DFT-HSE06 predicts that rubidium orthovanadate (Rb3VO4) (space group Pmn2_1) has a calculated band gap of 4.78 eV.